Calculated properties

crystal	space group	observed	functional	remark	formation energy from the elements [eV per atom]
Ni6InPb	Pmm2, orthorhombic	-	DFT (PBE)	-	0.0
TiHfCN	R3m, rhombohedral	-	DFT (PBEsol)	-	-1.5
NbMn	R-3m, rhombohedral	-	DFT (PBE)	-	0.3
Al2B2N3P	P3m1, trigonal	-	PBE+D3(BJ)	-	-0.4
Zn6S4SeTe	P3m1, trigonal	-	r2SCAN meta-GGA	-	-0.9
Mg2CdWTe6	Fm-3m	-	DFT (PBEsol)	-	0.4
Ge3C	P3m1, trigonal	-	DFT-LDA	-	0.6
LaYSc2O6	R32, rhombohedral	-	DFT (PBEsol)	doubtful: it includes the strain energy of another functional's geometry	-3.6
zinc blende NbN	F-43m, cubic	NbN (phase not stated): formation enthalpy -59 kcal/mol (298 K)	MACE-MPA-0 (machine-learned potential)	-	-0.8
CdZnS2	P3m1, trigonal	-	DFT (PBEsol)	-	-0.7
Sc2AlGaSb4	P3m1, trigonal	-	DFT (PBEsol)	-	-0.2
AlB7N8	Cm, monoclinic	-	PBE+D3(BJ)	-	-1.1
Hf2WVO8	Cmmm	-	r2SCAN+rVV10	-	-3.1
AsNbO4	Pnna, orthorhombic	-	DFT (PBE)	doubtful: it includes the strain energy of another functional's geometry	-1.9
MnPtPdNi	Pmmm	-	LAK	doubtful: it includes the strain energy of another functional's geometry	-0.3
InAl2P3	R3, rhombohedral	-	DFT (PBE)	-	-0.5
BaFeSTe	Pmm2	-	PET-OMat-S (machine-learned potential)	doubtful: it relaxed to a cell whose proportions differ from the given one's by over 8%	-0.9
Fe8PtNi3	P-3m1, trigonal	-	DFT (PBEsol)	-	0.1
CdMg4S5	P3m1, trigonal	-	DFT (PBEsol)	-	-1.3
Sr2Co3O5	C2/m, monoclinic	-	PBE+U	-	-1.9
Li2PdH2	I4/mmm	-	DFT-LDA	doubtful: it includes the strain energy of another functional's geometry	-0.5
Ga4AlPAs4	I-4m2, tetragonal	-	DFT (PBEsol)	-	-0.3
SnReSe4	P2/m, monoclinic	-	rev-vdW-DF2	-	-0.2
Ga2AlAs3	P63mc, hexagonal	-	DFT (PBEsol)	-	-0.3